Formula & System & Functional & Remark & ¹⁷O QCC (C_Q) [MHz] \\
\hline
low-density non-crystalline InGaZnO$_{4}$ (mass density 5.24 g/cm³) & O atom (bonded to 1 In and 2 Ga; 3.86 Å from the defect) at interstitial H (charge -1; as H on metal; nearest metals In at 1.8 Å, Zn at 2.0 Å, Zn at 2.4 Å, Zn at 2.5 Å and In at 3.2 Å) & HSE06 on r2SCAN geometries & such values missed their lab check; a learned potential made the glass; usually not the lowest form at this charge & 3.63 \\